Computed values

With LDA, we obtain for CdS (Cmc21) a calculated energy gap of 0.92 eV. When CdS (hexagonal, P63mc) is measured, the band gap is 2.42 eV.
With HSE06, we obtain for Au$_5$Zn$_4$Pb (P4/mmm, #123) a calculated energy gap of 0.00 eV.